Calculated properties

Q: What does r²SCAN+rVV10 and HSE06 give for RbVSe₂ (space group Fddd)?
A: The ωLO,max is 345 cm^-1.

Q: What does r²SCAN give for Ruddlesden-Popper SrLa₂Al₂O₇?
A: The ωLO,max is 807 cm^-1.

Q: What does r²SCAN give for Al9Si2O16(BO3) (space group Cm)?
A: The ωLO,max is 1391 cm^-1.

Q: What does r²SCAN+U and HSE06 give for MnPO₄ (space group Pnma)?
A: The ωLO,max is 1212 cm^-1.

Task: estimate the r²SCAN and r²SCAN+rVV10 result for BiIn₂Te₄ (space group P4/nnc).
Answer: ωLO,max 197 cm^-1

Task: estimate the r²SCAN+U and HSE06 result for MgCoFe₄O₈ (space group R3m).
Answer: ωLO,max 683 cm^-1

Q: What does r²SCAN give for CaPt3O6 (space group Cmmm)?
A: The ωLO,max is 685 cm^-1.

Task: estimate the r²SCAN+U and HSE06 result for TlFeF₃ (space group Cmmm).
Answer: ωLO,max 471 cm^-1

Q: What does r²SCAN+rVV10 and HSE06 give for K₂CoS₂ (space group Ibam)?
A: The ωLO,max is 337 cm^-1.

Task: estimate the r²SCAN and r²SCAN+rVV10 result for CsCl-type RbBr.
Answer: ωLO,max 129 cm^-1
When RbBr (Fm-3m) is measured, the zone-centre LO phonon is 129 cm⁻¹.

Task: estimate the r²SCAN and r²SCAN+rVV10 result for KLiTe (space group P4/nmm).
Answer: ωLO,max 348 cm^-1

Task: estimate the r²SCAN and r²SCAN+rVV10 result for HgZnTe₂ (space group Pmn2₁).
Answer: ωLO,max 191 cm^-1